Calculated properties

hybrid DFT (HSE06) run on ZrS (space group P4/nmm), (100) face, 16.1-Å-thick slab finished: DOS near EF (about ±0.2 eV) = 0.394 states/eV per atom
DFT (r2SCAN) run on Sr3SeTe2 (space group P-3m1) finished: cell volume per atom = 35 Å³ per atom
DFT (r2SCAN) run on NiAs-type AlP (space group P6_3/mmc), (11-20) face, 7.2-Å-thick slab finished: surface formation energy = 0.6 J/m^2
DFT (r2SCAN) run on SrCo2C2 (space group I4/mmm), Ni on the Co site, 1 of 10 replaced finished: length of lattice vector a = 3.351 angstrom, unit cell dimension c = 10.92 angstrom, ⟨d⟩ from the doped site to its 4 NNs = 1.976 angstrom, volume change per atom = 0.112 %